Simulation summary

| crystal | system | functional | remark | As 3d binding-energy shift from the defect-free crystal in the initial-state approximation (average of 4 atoms 2.3 Å from the defect center) [eV] |
|---|---|---|---|---|
| CuAu-type In0.5Ga0.5As | Be at the Ga position, In and Ga in alternate (001) planes (the real alloy is mostly random), charge -1 | DFT (r2SCAN) | such values missed their lab check; one k-point can split like atoms by about 0.3 eV | -0.44 |